DFT results

With hybrid DFT (HSE06), we obtain for SnHfS3 (010) in Pnma, No. 62 (7.4 Å thick layer) an E_vac − E_CBM of 4.12 eV.

With revPBE+D3(BJ), we obtain for Li2Ag2Cl3Br (11-20) in R3m, No. 160 (9.5 Å thick layer) an E_vac − E_CBM of 3.48 eV.

With SevenNet-0 (machine-learned potential), we obtain for Ba2HfRuO6 in P4/mmm, No. 123 (remark: not the ground state) an elastic stiffness coefficient c44 of 74.12 GPa and a VRH Poisson's ratio of 0.285.

Calculations on a neutral I vacancy in CsI in Fm-3m (32-atom cell) with DFT-PBE yield a net spin magnetisation per cell of 0.922 Bohr magnetons and a largest local magnetic moment (spin contribution) of 0.156 Bohr magnetons.